An S atom (bonded to 3 W at 2.36 to 2.37 Å; 3.2 Å from the defect's centre; 1.4 Å into the monolayer WS2 from the other interface) at an S vacancy (charge 0; 1.5 Å into the monolayer WS2 from the interface) in a stack of amorphous HfO$_{2}$ on single-layer WS$_{2}$ was studied in HSE06 ΔSCF on HSE06+D3(BJ) geometries (remark: atoms' shifts narrowly missed their lab check; one small model of the interface), where its S 2p XPS shift relative to the mean line of pristine monolayer WS$_{2}$ equals -0.18 eV.
The Ga vacancy neighboring S incorporated on the As sublattice in zincblende GaAs (charge -2, atom: S with 3 Ga at 2.37 Å, part of the defect) was studied in r2SCAN ΔSCF (remark: such values missed their lab check, which had only other elements; one k-point can split like atoms by about 0.3 eV), where its S 2p XPS chemical shift vs. S on the As site (q = +1) equals -1.22 eV, its initial-state component of the S 2p XPS chemical shift, referenced to sulfur substituting for arsenic in the +1 charge state equals -1.37 eV and its final-state component of the S 2p CLS (vs. S_As with q = +1) equals 0.15 eV.
Within PBEsol ΔSCF on HSE06+D3(BJ) geometries, an S atom (bonded to 3 Mo at 2.35 to 2.36 Å; 3.1 Å from the defect's centre; 1.5 Å into the monolayer MoS2 from the other interface) at an S vacancy (charge 0; 1.6 Å into the monolayer MoS2 from the interface) in a stack of amorphous Al$_{2}$O$_{3}$ on single-layer MoS$_{2}$ (remark: atoms' shifts narrowly missed their lab check; one small model of the interface) is found to have a S 2p binding energy shift with respect to the same atom without the defect of -0.05 eV, an initial-state S 2p binding energy shift relative to the same atom in the defect-free structure of -0.10 eV and a core-hole screening contribution to the S 2p shift with respect to the same atom in the absence of the defect of 0.05 eV.
Na on Zn's site next to a vacancy of S in zinc-blende ZnS (F-43m) (charge -1, atom: S with 3 Zn at 2.28 Å and 1 Na at 2.63 Å, 2.6 Å from the defect) was studied in HSE06 ΔSCF on r2SCAN geometries (remark: such values missed their lab check, which had only other elements), where its ΔE$_{B}$(S 2p) relative to the perfect crystal equals -0.98 eV.